Simulation summary

monoclinic TaZrSi4 (Cm, No. 8) was studied in r2SCAN meta-GGA, where its density equals 6.159 g/cm^3, its average nearest-neighbour interatomic distance equals 2.603 Å, its a-axis length equals 9.544 Å, its b-axis length equals 2.820 Å, its lattice constant c equals 8.529 Å and its angle between the a and c axes of the conventional cell equals 115.4 degrees.
cubic ordered Ba0.25Sr0.75Cl2 (Pm-3m, No. 221) was studied in revTPSS (remark: doubtful: it includes the strain energy of another functional's geometry), where its SrCl2–BaCl2 mixing energy (Fm-3m endmembers as reference) equals 5.750 meV/atom.
Within r2SCAN+D3(BJ), orthorhombic GaVO4 (Cmcm, No. 63) is found to have a min. optical phonon freq. at Γ (imag. as negative) of 157.7 cm^-1, a ⟨ε∞⟩ of 4.155 and an orientationally averaged refractive index in the long-wavelength limit of 2.038.
Within DFT (PBEsol), triclinic NaLa2TaS5O (P1, No. 1) (remark: doubtful) is found to have a static εr of 24.6.
Within WC, cubic LiHfPtAl (F-43m, No. 216) is found to have a hole conductivity effective mass (directional harmonic mean) of 0.784 m_0.
Within MACE-MPA-0 (machine-learned potential), cubic TiMn2Ga (Fm-3m, No. 225) (lattice parameters set to WMn2Ga values) is found to have a min. optical phonon freq. at Γ (imag. as negative) of 216.5 cm^-1.
monoclinic Tl3TeBr (C2/m, No. 12) (biaxial ε∥ = -1.5%, (100) plane) was studied in HSE06 hybrid DFT, where its min. optical phonon freq. at Γ (imag. as negative) equals 13.06 cm^-1.
Within DFT (PBEsol), trigonal YScAlN3 (P3m1, No. 156) (+1% uniaxial deformation along [0001]) is found to have an a-axis length of 3.174 Å, a lattice constant c of 7.781 Å, a density of 4.961 g/cm^3, an average nearest-neighbour interatomic distance of 2.214 Å, a smallest first-neighbour distance of nitrogen of 2.144 Å and a longest center-to-vertex distance in the N coordination polyhedron of 2.347 Å.
Within HSE06 hybrid DFT, rhombohedral ZnSe (R3m, No. 160) (biaxial ε∥ = -2%, (0001) plane) is found to have an a-axis length of 3.948 Å, a lattice constant c of 40.05 Å, a density of 5.320 g/cm^3, an average nearest-neighbour interatomic distance of 2.441 Å, a smallest first-neighbour distance of selenium of 2.441 Å and a longest center-to-vertex distance in the Se coordination polyhedron of 2.466 Å. When unstrained ZnSe (sphalerite, F-43m) is measured, the density is 5.264 g/cm³.
Within vdW-DF-cx, TlSiTe3 (P-31m) is found to have a V/N of 30.9 Å^3/atom.
Within Stillinger-Weber (force field), rhombohedral Zn6HgS6Se (R3m, No. 160) is found to have a V/N of 20.9 Å^3/atom.
Within r2SCAN meta-GGA, tetragonal Cs2AuCdI (P4/nmm, No. 129) (pressure: 8 GPa) is found to have a D(E) averaged from about 0.2 eV below to about 0.2 eV above EF of 0.125 states/eV per atom.
Within BEEF-vdW, Ca2SrSn2O7 (I4/mmm) is found to have a V/N of 14.2 Å^3/atom.
Within r2SCAN meta-GGA, rhombohedral SnCd3SSe3 (R3m, No. 160) (pressure: 1 GPa) (remark: without LO-TO splitting) is found to have a top zone-centre optical mode of 227 cm^-1.
Within DD-PBE0+SOC, Bi2WO6 (Aea2) (at 4 GPa) is found to have a theoretical minimum direct energy gap of 3.109 eV.
Within HISS, Ru2CuAl (P4mm) is found to have a V/N of 12.7 Å^3/atom.
Within r2SCAN meta-GGA, monoclinic V2Pd (C2/m, No. 12) is found to have an a-axis length of 4.132 Å, a b-axis length of 3.258 Å, a lattice constant c of 6.460 Å, a density of 8.392 g/cm^3, an average nearest-neighbour interatomic distance of 2.564 Å and an average bond length from Pd to its 12 closest atoms of 2.741 Å.
Within HSE06 hybrid DFT, orthorhombic Sr2MgSe3 (Immm, No. 71) is found to have a V/N of 27.4 Å^3/atom.
orthorhombic Mo2PtCu (Pmm2, No. 25) was studied in r2SCAN meta-GGA, where its min. optical phonon freq. at Γ (imag. as negative) equals 83.38 cm^-1.
InSnSb (F-43m) was studied in HSE06 hybrid DFT, where its theoretical VBM–CBM gap equals 0.00 eV.
monoclinic Mg2Si2P3Bi (C2, No. 5) was studied in PET-OMat-S (machine-learned potential), where its min. optical phonon freq. at Γ (imag. as negative) equals 72.54 cm^-1.
Within DFT (PBEsol), Ca4P2ClI (R-3m) is found to have a Debye temperature derived from elastic moduli of 307.0 K.
Within r2SCAN meta-GGA, hexagonal IrB (P63/mmc, No. 194) is found to have a D(E) averaged from about 0.2 eV below to about 0.2 eV above EF of 0.140 states/eV per atom.
Within PET-MAD-S 1.6 (machine-learned potential), Fr6H2BrCl3 (Cm) (+3% biaxial strain in the (100) plane) is found to have an elastic strain energy of 3.899 meV/atom and an average in-plane stress (tensile positive) of 0.424 GPa.